Calculated properties

We ran GGA-PBE on a sheet of Ge2TeSe and found that its CBM depth below vacuum is 3.37 eV.
We ran GGA-PBEsol on the (100) surface plane of ordered Ga0.5Al0.5P [P-4m2] (slab thickness = 5.8 Å) and found that its CBM depth below vacuum is 5.13 eV.
We ran PBE+D3(BJ) on the (100) surface plane of GaAl2AsSb2 [Imm2] (slab thickness = 4.2 Å) and found that its CBM depth below vacuum is 3.69 eV.
We ran PBE0@PBE on the (11-20) surface plane of InGaAlP3 [P3m1] (slab thickness = 4.0 Å) and found that its CBM depth below vacuum is 3.04 eV.
When a sheet of CrOCl is calculated with HSEsol, the CBM depth below vacuum is 4.19 eV.
We ran LAK on a (101)-oriented film of GeO2 (roughly 7 Å in thickness, outermost O sites occupied by S) and found that its CBM depth below vacuum is 4.88 eV.
When the (110) surface of GeSiO4 [C2221] (5.1 Å film) is calculated with optB88-vdW, the CBM depth below vacuum is 4.44 eV.
When a sheet of TiSnS4 [P2/m] (1 layer) is calculated with RPBE, the CBM depth below vacuum is 6.07 eV.
When a 2D sheet of BN is calculated with MS2, the CBM depth below vacuum is 0.98 eV.
When the (11-20) surface of 15R-ZnS [R3m] (5.7 Å film) is calculated with GGA-PBEsol, the CBM depth below vacuum is 3.46 eV. In experiments on ZnS (phase not stated), the electron affinity is 3.9 eV (300 K).
We ran GGA-PBE on the (11-20) surface plane of Ca2F3Cl [R3m] (slab thickness = 3.9 Å) and found that its CBM depth below vacuum is 1.76 eV.
We ran HSE06@PBE on a neutral vacancy on the sulfur sublattice (V_S) (next to 3 Cd and 1 In) in a sheet of CdInAlS4 (28-atom supercell) (remark: doubtful) and found that its CBM depth below vacuum is 3.66 eV.